Calculated properties

According to GGA-PBEsol, NaPdAu3C6N6 in P312 has a volume of 16.2 Å³/atom.